- AgCuIn<sub>2</sub>S<sub>4</sub> (I-42m, no. 121), +3.38% shear deformation between [001] and [110]: r2SCAN optical absorption threshold at 10 per micron 1.956 eV, spectral reflectance at 589 nm 24.36 %, refractive index n (λ = 589 nm) 2.803, extinction coefficient at 589 nm 0.601, refractive index n (λ = 193 nm) 2.304, extinction coefficient at 193 nm 1.696